TaWS4 in Cm, sheet, 2 layers by r²SCAN+rVV10 => work function φ 6.04 eV